Q: What does HSE06-D3(BJ)//r2SCAN+rVV10 give for the ligand transfer F* + CCl4 → Cl* + CFCl3, which hands Cl to a top Si atom (originally bonded to 3 O and 1 F) on α-cristobalite SiO2(101) with 4.9 F per nm² (1.63 nm² cell) (remark: r2SCAN+rVV10 missed its lab check on barriers; the saddle may be that of another motion)?
A: The activation barrier (from the adsorbed state) is 2.51 eV, the transition-state energy (relative to the separated reactants) is 2.14 eV, the reverse barrier (from the adsorbed products) is 2.25 eV and the overall barrier (largest rise from any state to a later one, desorption included) is 2.51 eV.